plasma-free ALD of Ir metal on Ir(111) by successive pulses of Ir(CH2CHCH2)3, O3 and H2, doses: 10 Pa for 2 s then 100 Pa for 10 s then 100 Pa for 10 s, with 5 s purges by a mean-field microkinetic model on RPBE//rev-vdW-DF2 (worse than guessing on published processes) (remark: this model missed its lab check; the precursor already loosens a ligand as it lands; the model has no sink for the precursor's carbon, so any that stays limits growth; etching; that may be false, as this functional puts deposition too far uphill; etching may be this functional's error) -> net areal density of Ir atoms added per cycle at 100 °C -1.5 atoms/nm², net areal density of Ir atoms added per cycle at 200 °C -5.8e+06 atoms/nm², net areal density of Ir atoms added per cycle at 300 °C -5.3e+06 atoms/nm², net areal density of Ir atoms added per cycle at 400 °C -4.9e+06 atoms/nm²